Calculated properties

According to r2SCAN, an O atom (bonded to 2 In and 1 Ga; 3.24 Å from the defect) at interstitial H (charge -1; as H on metal; nearest metals In at 1.8 Å, In at 2.0 Å, Zn at 2.4 Å, Zn at 2.7 Å and In at 3.2 Å) in amorphous In-Ga-Zn-O (In:Ga:Zn = 2:1:2) (remark: such values missed their lab check; a learned potential made the glass; usually not the lowest form at this charge) has a ¹⁷O QCC (C_Q) of 5.33 MHz and a quadrupolar asymmetry of 0.10.

According to PBEsol, the band of the O-H stretch of hydrogen-bonded OH bonded to Si (the higher in wavenumber of 2 such; one mode per cell) at the reacting site before the step Ta-O-H* + HfCl4 → Ta-O-HfCl3* + HCl (earlier: TaCl5 binds at O-H and loses Cl as HCl, then H2O replaces the grafted group's Cl with OH, releasing HCl (four times)) on (101)-oriented alpha-cristobalite SiO₂ with 4.9 Q3 Si-OH surface sites per nm² (1.6 nm² cell) has an average length of the stretching bonds of 0.991 angstrom.

According to HISS + transition-state theory with r2SCAN prefactors, interstitial H in amorphous In-Ga-Zn oxide (In:Ga:Zn = 1:1:4) (156-atom sample no. 2) (remark: a learned potential made the glass; the activation energy is too high, to judge by measurements) has a log₁₀(D₀ / cm² s⁻¹) for charge state +1, 100–400 °C of -2.0.

At the HSE06 level, a N_O-Hf_Y pair in cubic Y₂O₃ (in its lowest form at each charge) (remark: not checked against measurements) shows a ΔE^f (q = 0, hydrostatic, ΔV/V0 = -1.5%) of -78 meV, a ΔE^f (q = 0, hydrostatic, ΔV/V0 = +1.5%) of 77 meV, a ΔEf at -2% biaxial strain in the (001) plane, lowest-energy defect orientation, q = 0 of -114 meV, a ΔEf at +2% biaxial strain in the (001) plane, lowest-energy defect orientation, q = 0 of 87 meV, a ΔE_form (-1% strain, uniaxial stress ∥ [110], q = 0, most stable orientation) of -39 meV and a ΔE_form (+1% strain, uniaxial stress ∥ [110], q = 0, most stable orientation) of -5 meV.

At the PBEsol ΔSCF on r2SCAN+rVV10 geometries level, an F atom (in C4F5; bonded to C; F-C 1.30 Å) of reacted hexafluorobutadiene (split into F (on Ir) and C4F5 (on Ir and O)) on p(2×2)-O/Ir(111) (0.25 ML, fcc hollow) (coverage 0.98 per nm²) (remark: not checked against measurements; other products may be lower) shows a ΔEB(F 1s) + Φ(adsorbate-free surface), relative to gaseous C₄F₆ F bonded to C at 1.31 Å of -2.33 eV.

At the r2SCAN level, (110) cleavage of N1 Sc1 [Fm3̄m] (cut between atomic planes 1.59 Å apart, with Sc and N outermost on both sides) shows a decohesion energy without relaxation at a separation of 1.4 Å beyond the equilibrium interplanar spacing of 4.570 J/m2, a decohesion energy without relaxation at a separation of 1.9 Å beyond the equilibrium interplanar spacing of 5.535 J/m2, a decohesion energy without relaxation at a separation of 2.6 Å beyond the equilibrium interplanar spacing of 6.213 J/m2, a decohesion energy without relaxation at a separation of 3.6 Å beyond the equilibrium interplanar spacing of 6.553 J/m2 and an unrelaxed cleavage energy at full separation of 6.676 J/m2.

According to a mean-field microkinetic model on optB88-vdW//rev-vdW-DF2 (worse than guessing on published processes), plasma-free ALD of Rh onto Rh(111) from (η5-MeC5H4)Rh(η4-1,3-C6H8) and N₂H₄, dosed in that order (doses: 10 Pa for 2 s then 100 Pa for 10 s, with 5 s purges, chd: 1,3-cyclohexadiene) (remark: this model missed its lab check; the model has no sink for the precursor's carbon, so any that stays limits growth; no growth of Rh, with solid C favoured; that may be false, as this functional puts deposition too far uphill) has a net number of Rh atoms deposited per unit area per cycle at 300 °C of 0.00 atoms/nm².

At the r2SCAN-D4//rev-vdW-DF2 level, solid Bi(O2CCF3)3 (molecules joined by long bonds, space group P21/c, 4 formula units per primitive cell) (remark: the same calculation in rev-vdW-DF2 missed its lab check on differences between like compounds; melting and decomposition are ignored; this method overstates metal-organics' vapor pressures, on average over tenfold; a very soft mode may overstate the entropy and pressure) shows a vapour pressure at 25 °C expressed as log₁₀(p/Pa) of -9.6, a vapour pressure at 175 °C expressed as log₁₀(p/Pa) of -0.3, a vapour pressure at 225 °C expressed as log₁₀(p/Pa) of 1.5, a vapour pressure at 275 °C expressed as log₁₀(p/Pa) of 3.0 and a solid–vapour equilibrium temperature at 1 Torr of 519 K.

According to r2SCAN, an Y_Zr-Ti_Zr pair in monoclinic ZrO₂ [P2₁/c] (charge -1) (remark: such values missed their lab check, which had only other elements) has an initial-state Zr 3d core-level binding energy shift relative to the pristine crystal for an atom 3.1 Å from the defect center of -0.15 eV, an initial-state Zr 3d core-level binding energy shift relative to the pristine crystal for an atom 4.2 Å from the defect center of -0.26 eV and an initial-state Zr 3d core-level binding energy shift relative to the pristine crystal for an atom 4.7 Å from the defect center of -0.27 eV.

According to r2SCAN, an O atom (bonded to 4 Zn; 2.74 Å from the defect) at an O vacancy holding one H (charge -1; as H on metal; the missing O was bonded to 3 In and 1 Zn; nearest metals In at 2.1 Å, In at 2.1 Å, In at 2.4 Å, Zn at 2.4 Å and Zn at 3.0 Å) in amorphous InGaZnO4 (remark: such values missed their lab check; a learned potential made the glass; it may ionize in a larger cell; metals trap two of the electrons, and in HSE06 such forms are almost never as stable as charge +1) has a ¹⁷O QCC (C_Q) of 3.60 MHz and a quadrupolar asymmetry of 0.12.

At the r2SCAN level, Al3Sc [Pm-3m] (L12 structure, under a constant hydrostatic pressure of 4 GPa, in shear on (111) along [11-2], other stresses relaxed, stress and strain counted from the hydrostatic state) shows an Al-Sc bond length (most elongated bond of this type) under a shear strain of 0% of 2.850 angstrom, an Al-Sc bond length (most elongated bond of this type) under a shear strain of 1.4% of 2.868 angstrom, an Al-Sc bond length (most elongated bond of this type) under a shear strain of 3.5% of 2.898 angstrom, an Al-Sc bond length (most elongated bond of this type) under a shear strain of 7% of 2.952 angstrom, an Al-Sc bond length (most elongated bond of this type) under a shear strain of 10.5% of 3.011 angstrom and an Al-Sc bond length (most elongated bond of this type) under a shear strain of 14% of 3.078 angstrom.

According to HISS, interstitial fluorine near the interface between amorphous Al₂O₃ and the underlying amorphous InGaZn₄O₇ (5.3 Å into the amorphous Al2O3 from interface 1, bonded to 2 Al at charge +1, bonded to 1 Al at charge -1, Fermi level at the VBM of amorphous InGaZn4O7, against F2 molecules) (remark: one site in one model; its depth differs with its charge; not checked against measurements) has an E_form(q = -1) of 0.58 eV.